r2SCAN predicts that monoclinic Sn$_{7}$STe$_{6}$ (C2/m) has an avg. NN distance at the Sn site (6 neighbors) of 3.152 angstrom.
r2SCAN+D3(BJ) gives HfSnSe2Te2 (Cm) an avg. NN distance at the Sn site (6 neighbors) of 2.847 angstrom.
PBEsol gives monoclinic NiSn$_{2}$SrF$_{8}$ (P2/m) an avg. NN distance at the Sn site (6 neighbors) of 2.387 angstrom.
r2SCAN+D3(BJ) gives monoclinic TiSn$_{3}$TeSe$_{7}$ (Cm) an avg. NN distance at the Sn site (6 neighbors) of 2.736 angstrom.
r2SCAN gives monoclinic Sn$_{2}$Ba$_{4}$SO$_{7}$ (C2/m) an avg. NN distance at the Sn site (6 neighbors) of 2.156 angstrom.
rVV10 gives monoclinic MnSn$_{2}$Se$_{3}$S$_{3}$ (Cm) an avg. NN distance at the Sn site (6 neighbors) of 2.669 angstrom.
r2SCAN predicts that Sn5STe4 (C2/m) has an avg. NN distance at the Sn site (6 neighbors) of 3.133 angstrom.
r2SCAN+D3(BJ) predicts that monoclinic SnHfS$_{4}$ (C2/m) has an avg. NN distance at the Sn site (6 neighbors) of 2.566 angstrom.